When LaAlN2 (P212121) is calculated with DFT (PBEsol), the magnetic moment is 0.0 Bohr magnetons per atom.
We ran DFT (r2SCAN) on Fe3CoNi4 (I4/mmm) and found that its magnetic moment is 1.6 Bohr magnetons per atom.
When Mo2SiSe2S4 (Pc) is calculated with optB86b-vdW, the magnetic moment is 0.0 Bohr magnetons per atom.
When thallium monosulfide (P6₃/mmc, hexagonal) is calculated with r²SCAN+rVV10, the magnetic moment is 0.0 Bohr magnetons per atom.
When Ag₃Ge₂Si₃P₆ (I-43m, cubic) is calculated with r²SCAN+rVV10, the magnetic moment is 0.0 Bohr magnetons per atom.
When CsRb₂Ag₂GaS₄ (P2₁/c, monoclinic) is calculated with r²SCAN+rVV10, the magnetic moment is 0.0 Bohr magnetons per atom.
When LiCuSn₂Te₃ (R3m, rhombohedral) is calculated with hybrid DFT (HSE06), the magnetic moment is 0.0 Bohr magnetons per atom.
We ran hybrid DFT (HSE06) on lutetium pyrosilicate (C2/m, monoclinic) and found that its magnetic moment is 0.0 Bohr magnetons per atom.
When KNaLiAs (P-3m1, trigonal) is calculated with DFT (r2SCAN), the magnetic moment is 0.0 Bohr magnetons per atom.
When Li₂La₂PdPt₃O₈ (Pmm2, orthorhombic) is calculated with DFT (r2SCAN), the magnetic moment is 0.0 Bohr magnetons per atom.
We ran hybrid DFT (HSE06) on tetragonal SBT and found that its magnetic moment is 0.0 Bohr magnetons per atom.
When Sc₂HfB₆ (R-3m, rhombohedral) is calculated with DFT (r2SCAN), the magnetic moment is 0.0 Bohr magnetons per atom.